Calculations on Rh6Al6Si2Ge (space group R-3) with PET-MAD-S 1.6 (machine-learned potential) yield a formation energy per atom of -0.8 eV atom⁻¹.